Calculations on the gas-phase dissociative ionization e⁻ + MgCp(SiMe3) → Mg(SiMe3) + Cp⁺ + 2 e⁻ with ωB97M-V//ωB97X-D3(BJ) (remark: not checked against measurements) yield a thermochemical threshold energy at 0 K of 11.99 eV.